First-principles data

## 4H-ZnS in P6<sub>3</sub>mc, temperature: 300
DFT-HSE06 results
κ<sub>L</sub> along the highest-κ<sub>L</sub> direction (BTE, HSE06, 300 K): 30.91 W/m-K
average isotopically pure lattice thermal conductivity at 300 K (BTE, HSE06): 32.85 W/m-K
HSE06-BTE ratio of four-phonon to total scattering for heat-conducting modes at T = 300 K: 16.7 %
Λ at κ<sub>cum</sub>/κ<sub>L</sub> = 0.5 (HSE06 phonon BTE, 300 K): 348.4 nm
lattice thermal conductivity along the a axis at 300 K from the Boltzmann transport equation with HSE06: 30.91 W/m-K
κ<sub>L</sub> along b at 300 K (BTE, HSE06): 30.91 W/m-K
observed: ZnS (wurtzite, P63mc): thermal conductivity = 27 W/(m K) (in the basal plane)

## orthorhombic FeBe<sub>3</sub>B<sub>2</sub> in Imm2
a learned potential, on a structure that the potential relaxed and DFT didn't results
mean atomic volume of the structure optimised with a machine-learned potential and not with DFT: 6.90 Å³ per atom
formation energy from a machine-learning potential on its own relaxed structure without DFT relaxation: -0.165 eV atom⁻¹
ML-potential decomposition energy (negative if stable, structure relaxed by the potential and not by DFT): -2 meV per atom

## cubic ScHfOs<sub>2</sub> in Fm-3m
DFT-r2SCAN results
modulus of rigidity: 103 GPa
Young's modulus E: 265 GPa

## Ni2Cr2Ge2O9 in P-3c1
r2SCAN+U results
calculated energy band gap: 3.13 eV